Simulation summary

We ran DFT (PBE) on AlCdZr₂Ni₄In₂ [Amm2, #38] (remark: doubtful: it includes the strain energy of another functional's geometry) and found that its alloy formation enthalpy from the Cmmm parent compounds CdZrNi₂In and AlZrNi₂In is 2.441 meV per atom.